Calculations on Nb substituting for Cd in CdIn2O4 [I41/amd] (1 in 4) with r²SCAN yield a unit-cell edge length a of 6.590 Å, a cell parameter along the c axis of 9.337 Å, a mean distance between the dopant and its 4 nearest neighbours of 1.887 Å and a change in average atomic volume of 3.292 %. Calculations on V_{Ge}^{0} in hexagonal Ir2Ti3Ge3 [P-62m, no. 189] (24-atom supercell, referenced to the pure elements) with HSE06 (remark: doubtful: it includes the strain energy of another functional's geometry) yield an E_form of 2.50 eV. With LDA, we obtain for the (110) surface of tetragonal NbTiO4 [I4_1md, no. 109] (9.4 Å thick) (remark: doubtful: it includes the strain energy of another functional's geometry) a surface energy γ of 1.21 J/m2. Calculations on the (001) surface of orthorhombic NiMoB2 [Pnma, no. 62] (13.4 Å thick) with r²SCAN-L (remark: doubtful: it includes the strain energy of another functional's geometry) yield a surface energy γ of 2.05 J/m2. Calculations on monoclinic Ag2Au6Mn [C2/m, no. 12] with GGA-PBEsol yield a net magnetization of 0.47 μB/atom. Calculations on hexagonal CdCaPH [P6_3mc, no. 186] with optB86b-vdW yield a calculated max. energy gap near EF of 1.189 eV and a calculated energy of the lowest unoccupied state relative to the highest occupied state of 1.189 eV. Calculations on the (100) surface of tetragonal Ga2AuPt2 [P4/mbm, no. 127] (14.8 Å thick) with r²SCAN yield an E_vac − EF of 4.94 eV. Calculations on orthorhombic Zr4P3O [Cmmm, no. 65] with LDA yield an average DOS within approximately ±0.4 eV of the Fermi level of 0.530 states/eV per atom.